DFT results

Q: What does LDA give for rutile-type TiO2 with 2 substitutional Al on the Ti sublattice and 1 vacancy on the O sublattice per 16-formula-unit cell (lowest-energy configuration found, (110) film epitaxially strained to SnO2, space group P1, ideal rutile axes with a ≤ b, single domain at 0 K and constant strain) (remark: the same calculation in r2SCAN+rVV10 missed its lab check; the rutile cell can't hold a distortion that may lower it; for one orientation of the dopants; the cell is polar, so this may be a frozen ferroelectric's response; undoped rutile TiO2 comes out much too soft)?
A: The smallest principal value of the zero-frequency dielectric tensor is 33.9, the principal static dielectric constant ε2 (ε1 ≤ ε2 ≤ ε3) is 63.9 and the largest principal static dielectric constant is 280.

Task: estimate the PBEsol result for an anatase cell of 8 TiO2 units with lanthanum replacing 2 of the titanium atoms and 2 Li in the interstices (lowest in energy of the arrangements tried, relaxed to σij = 0, P-1 space group, ideal anatase frame with a ≤ b, one domain, fixed-strain response at 0 K) (remark: the same calculation in r2SCAN+rVV10 missed its lab check; the anatase cell is partly reconstructed).
Answer: smallest principal value of the zero-frequency dielectric tensor 27.4, principal static dielectric constant ε2 (ε1 ≤ ε2 ≤ ε3) 39.8 and largest principal static dielectric constant 54.4

Q: What does PBEsol give for TiO2:Al,F (rutile, 1 Al_Ti + 1 F_O in 8 f.u.) (most energetically favorable configuration examined, (001) film with 0% biaxial misfit strain, symmetry Cm, ideal rutile parent-cell axes a ≤ b, constant-strain monodomain response at 0 K) (remark: the same calculation in r2SCAN+rVV10 missed its lab check; the cell is polar, so this may be a frozen ferroelectric's response; undoped rutile TiO2 comes out much too soft)?
A: The smallest principal value of the zero-frequency dielectric tensor is 81.1, the principal static dielectric constant ε2 (ε1 ≤ ε2 ≤ ε3) is 83.5 and the largest principal static dielectric constant is 172.

Q: What does r²SCAN+rVV10 with PBEsol's Born charges and ε∞ give for perovskite-type BaTiO3 ((111) film at 0% biaxial strain, space group Cm, pseudocubic axes a ≤ b ≤ c, single domain at 0 K and fixed strain) (remark: this method missed its lab check; functionals give different space groups; the cell is polar, so this may be a frozen ferroelectric's response)?
A: The smallest principal value of the zero-frequency dielectric tensor is 29.2, the principal static dielectric constant ε2 (ε1 ≤ ε2 ≤ ε3) is 55.4 and the largest principal static dielectric constant is 67.1.

Task: estimate the r²SCAN+rVV10 with PBEsol's Born charges and ε∞ result for perovskite-type LaScO3 (single-domain Pnma phase at 0 K, lattice fixed at its stress-free parameters, a ≤ b ≤ c in pseudocubic notation).
Answer: smallest principal value of the zero-frequency dielectric tensor 28.8, principal static dielectric constant ε2 (ε1 ≤ ε2 ≤ ε3) 29.8 and largest principal static dielectric constant 30.6

Task: estimate the r²SCAN+rVV10 with PBEsol's Born charges and ε∞ result for rutile TiO2 ((111) film at -2% biaxial strain, space group C2/m, the ideal rutile cell's axes a ≤ b, single domain at 0 K and fixed strain) (remark: this method missed its lab check; functionals disagree on whether it's polar; undoped rutile TiO2 comes out much too soft).
Answer: smallest principal value of the zero-frequency dielectric tensor 107, principal static dielectric constant ε2 (ε1 ≤ ε2 ≤ ε3) 175 and largest principal static dielectric constant 660

Q: What does r²SCAN+rVV10 with PBEsol's Born charges and ε∞ give for TiO2:Ta,N (rutile, 1 Ta_Ti + 1 N_O in 16 f.u.) (lowest-energy ordering found, stress-free Cm structure, ideal rutile setting with a ≤ b, clamped single-domain response at 0 K) (remark: this method missed its lab check; functionals disagree over twofold along one direction; functionals disagree on how polar it is; the cell is polar, so this may be a frozen ferroelectric's response; undoped rutile TiO2 comes out much too soft)?
A: The smallest principal value of the zero-frequency dielectric tensor is 220, the principal static dielectric constant ε2 (ε1 ≤ ε2 ≤ ε3) is 260 and the largest principal static dielectric constant is 380.

Q: What does PBEsol give for Ruddlesden-Popper-type Sr3Ti2O7 with barium substituting for 4 of the strontium atoms in 2 formula units (lowest arrangement found, stress-free, space group Fmm2, the ideal Ruddlesden-Popper cell's axes a ≤ b, single domain at 0 K and fixed strain) (remark: the same calculation in r2SCAN+rVV10 missed its lab check; functionals disagree over twofold along one direction; functionals disagree on whether it's polar; the cell is polar, so this may be a frozen ferroelectric's response)?
A: The smallest principal value of the zero-frequency dielectric tensor is 28.5, the principal static dielectric constant ε2 (ε1 ≤ ε2 ≤ ε3) is 120 and the largest principal static dielectric constant is 220.